DFT results

With r²SCAN on HSE06 geometries, we obtain for a Bi_Hf center in baddeleyite-type HfO2 (charge 0, spin 1/2, about C1 symmetry, nucleus: O with 3 Hf at 2.15 to 2.23 Å and 1 Bi at 2.29 Å, 2.29 Å from the atom with the most spin) (remark: this charge is never the stable one; in a test radical the isotropic part was over 25% off the all-electron value) an a_iso(¹⁷O) of -27.6 MHz and a uniaxial hyperfine constant b of the oxygen-17 nucleus (A∥ = a + 2b) of -14.3 MHz.
With PBEsol on HSE06 geometries, we obtain for the (Hf_Al–Ca_Al) defect complex in alpha-Al2O3 in R-3c, #167 (charge +2, spin 1, about C1 symmetry, nucleus: O with 3 Al at 1.87 to 1.94 Å, 1 O at 2.13 Å and 1 Ca at 2.14 Å, 5.83 Å from the atom with the most spin) an a_iso(¹⁷O) of -22.9 MHz, a uniaxial hyperfine constant b of the oxygen-17 nucleus (A∥ = a + 2b) of -30.1 MHz, a ¹⁷O nuclear quadrupole coupling e²Qq/h of -5.09 MHz and a spin density integrated over the atom's Voronoi cell of 0.373 electrons.